1. Ba₂LaTaO₆ [R-3, #148], +1% biaxial strain in the (0001) plane: SevenNet-l3i5 (machine-learned potential) E_strained − E_unstrained 2.100 meV atom⁻¹, average in-plane normal stress (+ tensile, − compressive) 2.028 GPa
2. TiSiC2 [P3m1], +0.8% biaxial strain in the (0001) plane: PET-OMAD-S (machine-learned potential) E_strained − E_unstrained 1.615 meV atom⁻¹, average in-plane normal stress (+ tensile, − compressive) 2.714 GPa
3. MgZnO2 [P4/mmm], -3% biaxial strain in the (001) plane: vdW-DF-cx E_strained − E_unstrained 18.70 meV atom⁻¹, average in-plane normal stress (+ tensile, − compressive) -10.97 GPa
4. Sn₃GeSSe₇, atomically thin sheet, +2% biaxial strain in its plane: MACE-MPA-0 (machine-learned potential) E_strained − E_unstrained 7.040 meV atom⁻¹, average in-plane stress (tensile positive) 1.285 N/m
5. Pt₅Al₃ [Pbam, #55], +2.4% biaxial strain in the (001) plane, other dimensions held: MEAM (force field) E_strained − E_unstrained 24.73 meV atom⁻¹, average in-plane normal stress (+ tensile, − compressive) 10.74 GPa
6. HfWC2 [R-3m], +2% uniaxial strain along [1-100]: MACE-MPA-0 (machine-learned potential) E_strained − E_unstrained 5.752 meV atom⁻¹, applied uniaxial stress (σ > 0 for tension) 8.232 GPa
7. InGa₅N₆ [R3, #146], +0.8% biaxial strain in the (11-20) plane: GFN1-xTB (tight binding) E_strained − E_unstrained 0.991 meV atom⁻¹, average in-plane normal stress (+ tensile, − compressive) 1.451 GPa
8. SrTaNb₂O₆ [Amm2, #38], +1.6% uniaxial strain along [001]: SevenNet-l3i5 (machine-learned potential) E_strained − E_unstrained 2.092 meV atom⁻¹, applied uniaxial stress (σ > 0 for tension) 3.142 GPa
9. CdZnSnO4 [Pmma], +3% uniaxial strain along [001]: DFT (PBEsol) E_strained − E_unstrained 3.945 meV atom⁻¹, applied uniaxial stress (σ > 0 for tension) 3.397 GPa
10. ordered Sn₀.₂Ge₀.₁Si₀.₇ [R3m, #160], -3% biaxial strain in the (0001) plane: PET-OMAD-S (machine-learned potential) E_strained − E_unstrained 19.53 meV atom⁻¹, average in-plane normal stress (+ tensile, − compressive) -4.711 GPa
11. C, sheet, +0.8% biaxial strain in its plane: DFT (PBEsol) E_strained − E_unstrained 4.334 meV atom⁻¹, average in-plane stress (tensile positive) 3.252 N/m
12. In₃GaSe₂S₂ [P3m1, #156], -1.5% biaxial strain in the (0001) plane: PBE+D3(BJ) E_strained − E_unstrained 3.782 meV atom⁻¹, average in-plane normal stress (+ tensile, − compressive) -1.403 GPa
13. ordered Sc₀.₅In₀.₅N [P3m1, #156], -1.5% biaxial strain in the (0001) plane: DFT (PBEsol) E_strained − E_unstrained 4.673 meV atom⁻¹, average in-plane normal stress (+ tensile, − compressive) -3.353 GPa
14. CuCo2CrO4 [C2/m], -0.5% biaxial strain in the (001) plane: PET-OMat-S (machine-learned potential) E_strained − E_unstrained 0.586 meV atom⁻¹, average in-plane normal stress (+ tensile, − compressive) -1.613 GPa
15. SnSb₂Te₄, atomically thin sheet, +6% uniaxial strain in its plane, at right angles to a shortest lattice vector, other dimensions held: DFT (PBEsol) E_strained − E_unstrained 19.83 meV atom⁻¹, uniaxial stress (tension positive) 4.506 N/m
16. ordered In₀.₁₂₅Ga₀.₈₇₅P [P3m1, #156], +3% biaxial strain in the (0001) plane, other dimensions held: GFN1-xTB (tight binding) E_strained − E_unstrained 20.21 meV atom⁻¹, average in-plane normal stress (+ tensile, − compressive) 4.396 GPa
17. Sn3Ge3As8 [R3], -1% uniaxial strain along [0001]: r2SCAN meta-GGA E_strained − E_unstrained 0.723 meV atom⁻¹, applied uniaxial stress (σ > 0 for tension) -0.895 GPa
18. WMoS₂Se₂ [Cm, #8], +1.2% shear strain between [010] and [001]: PET-MAD-S 1.6+D3(BJ) (machine-learned potential) E_strained − E_unstrained 0.728 meV atom⁻¹, shearing stress (τ) 0.986 GPa
19. BaCaTi2O6 [Pmm2], +3% uniaxial strain along [010]: r2SCAN meta-GGA E_strained − E_unstrained 7.423 meV atom⁻¹, applied uniaxial stress (σ > 0 for tension) 6.482 GPa
20. Cr₅FeSe₃Te₃ [P3m1, #156], -1% biaxial strain in the (0001) plane: PET-OMat-S (machine-learned potential) E_strained − E_unstrained 1.291 meV atom⁻¹, average in-plane normal stress (+ tensile, − compressive) -0.973 GPa
21. ZrTaNb₄N₆ [P3m1, #156], -1.5% biaxial strain in the (0001) plane: PET-MAD-S 1.6 (machine-learned potential) E_strained − E_unstrained 9.747 meV atom⁻¹, average in-plane normal stress (+ tensile, − compressive) -9.951 GPa
22. MgZnHgTe₃ [Imm2, #44], +1% biaxial strain in the (001) plane: SevenNet-l3i5+D3(BJ) (machine-learned potential) E_strained − E_unstrained 0.691 meV atom⁻¹, average in-plane normal stress (+ tensile, − compressive) 0.340 GPa
23. FeCu₃ [P4/mmm, #123], +2.4% biaxial strain in the (001) plane, other dimensions held: PET-OMat-S (machine-learned potential) (remark: doubtful) E_strained − E_unstrained 10.96 meV atom⁻¹, average in-plane normal stress (+ tensile, − compressive) 5.891 GPa
24. Hf₂ZrNb₂N₅ [R-3m, #166], +2% biaxial strain in the (0001) plane: DFT (PBE) (remark: doubtful) E_strained − E_unstrained 10.77 meV atom⁻¹